{"compound": "L10 PdPt", "space_group": "P4/mmm, no. 123", "method": "EAM (force field)", "lowest optical-branch frequency at the BZ center (negative for an imaginary mode) [cm^-1]": 122.4}
{"compound": "lanthanum hexaboride (LaB₆)", "space_group": "Pm-3m, no. 221", "system": "at 6 GPa", "method": "DFT (PBEsol)", "lowest optical-branch frequency at the BZ center (negative for an imaginary mode) [cm^-1]": 199.4}
{"compound": "Cu₂GaAlO₄", "space_group": "P-3m1, no. 164", "system": "ε_biax = +1% in the (0001) plane", "method": "DFT (PBE)", "lowest optical-branch frequency at the BZ center (negative for an imaginary mode) [cm^-1]": 62.10}
{"compound": "Cd₆S₃Se₂Te", "space_group": "P31m, no. 157", "method": "DFT-LDA", "lowest optical-branch frequency at the BZ center (negative for an imaginary mode) [cm^-1]": 34.68}
{"compound": "HgZnSeTe", "space_group": "P3m1", "method": "SevenNet-l3i5 (machine-learned potential)", "lowest optical-branch frequency at the BZ center (negative for an imaginary mode) [cm^-1]": 30.95}
{"compound": "Ga₄TeSeS₂", "space_group": "P3m1, no. 156", "system": "ε_biax = -1% in the (0001) plane", "method": "PBE+D3(BJ)", "lowest optical-branch frequency at the BZ center (negative for an imaginary mode) [cm^-1]": 20.98}
{"compound": "LuScFe4O8", "space_group": "C2/m", "method": "PET-OMat-S (machine-learned potential)", "remark": "not the ground state", "lowest optical-branch frequency at the BZ center (negative for an imaginary mode) [cm^-1]": 61.56}
{"compound": "Pt2GeSi", "space_group": "Pmc21", "method": "MACE-MPA-0 (machine-learned potential)", "lowest optical-branch frequency at the BZ center (negative for an imaginary mode) [cm^-1]": 16.62}
{"compound": "Cu₂TaNbS₆", "space_group": "Pmc2₁, no. 26", "method": "PET-OMAD-S (machine-learned potential)", "lowest optical-branch frequency at the BZ center (negative for an imaginary mode) [cm^-1]": 31.58}
{"compound": "TiPd₂Ag", "space_group": "Fm-3m, no. 225", "method": "PET-OMAD-S (machine-learned potential)", "lowest optical-branch frequency at the BZ center (negative for an imaginary mode) [cm^-1]": 131.9}
{"compound": "cesium zinc trifluoride (CsZnF₃)", "space_group": "Pm-3m, no. 221", "method": "PET-MAD-S 1.6 (machine-learned potential)", "lowest optical-branch frequency at the BZ center (negative for an imaginary mode) [cm^-1]": 118.0}
{"compound": "LiHg2Al2", "space_group": "P4/nmm", "method": "PET-OMAD-S (machine-learned potential)", "lowest optical-branch frequency at the BZ center (negative for an imaginary mode) [cm^-1]": 19.60}
{"compound": "tetragonal lead titanate", "system": "ε_biax = -0.75% in the (100) plane", "method": "WC", "lowest optical-branch frequency at the BZ center (negative for an imaginary mode) [cm^-1]": 41.16}
{"compound": "Sn₂GePb", "space_group": "Pmm2, no. 25", "method": "SevenNet-0 (machine-learned potential)", "lowest optical-branch frequency at the BZ center (negative for an imaginary mode) [cm^-1]": 32.96}
{"compound": "Sr₂ScTaO₆", "space_group": "P4/mmm, no. 123", "method": "MACE-MPA-0 (machine-learned potential)", "lowest optical-branch frequency at the BZ center (negative for an imaginary mode) [cm^-1]": -87.78}
{"compound": "Ta₂NbVGe₂", "space_group": "P3m1, no. 156", "method": "PET-OMat-S (machine-learned potential)", "lowest optical-branch frequency at the BZ center (negative for an imaginary mode) [cm^-1]": -66.47}